Simulation summary

DFT-r2SCAN gives Y3Mg7Ru in P6_3/mmc a states at the Fermi level of 0.55 per eV per atom.

DFT-r2SCAN predicts that La2PtSi2 in C2/m has a states at the Fermi level of 0.44 per eV per atom.

r2SCAN+U+rVV10 predicts that NiOBr in P4/nmm has a states at the Fermi level of 0.31 per eV per atom.

DFT-r2SCAN gives copper diselenide (CuSe2) in C2/m a states at the Fermi level of 0.49 per eV per atom.

DFT-r2SCAN gives Y3Rh2Ga4 in C2/m a states at the Fermi level of 0.58 per eV per atom.

DFT-r2SCAN predicts that ZnAl in R-3m has a states at the Fermi level of 0.29 per eV per atom.

DFT-r2SCAN gives Ti3PtC in Cmcm a states at the Fermi level of 0.49 per eV per atom.

DFT-r2SCAN gives RuRhSi2 in Cm a states at the Fermi level of 0.29 per eV per atom.

DFT-r2SCAN gives SrIrGa3 in Cmcm a states at the Fermi level of 0.44 per eV per atom.

DFT-r2SCAN gives La7Rh3 in P63mc a states at the Fermi level of 1.04 per eV per atom.

DFT-r2SCAN gives Ti3Mo2Pt in P4/mmm a states at the Fermi level of 0.94 per eV per atom.

DFT-r2SCAN predicts that Sr3Au2Al3 in Cmcm has a states at the Fermi level of 0.61 per eV per atom.